Computed values

* TiRe2S4Se2 in P3m1, at 4 GPa: r2SCAN+rVV10 density of states within about 0.2 eV of the Fermi energy 0.612 states/eV per atom
* CaSnS3 in Pm-3m, #221, at 12 GPa: LDA density of states within about 0.2 eV of the Fermi energy 0.318 states/eV per atom, Hill-averaged shear modulus GH 38.53 GPa, isotropic Young's modulus in the Voigt–Reuss–Hill (VRH) scheme 104.5 GPa, elastic constant C11 244.9 GPa, elastic constant C12 59.91 GPa, elastic constant C44 19.43 GPa
* CoTi2S4 in C2/m, at 2 GPa: PBEsol density of states within about 0.2 eV of the Fermi energy 0.563 states/eV per atom
* rock salt mercury selenide: PBEsol density of states within about 0.2 eV of the Fermi energy 0.510 states/eV per atom, average vF 6.972 10⁵ m/s, relative total energy (P63/mmc phase taken as zero) -18.70 meV/atom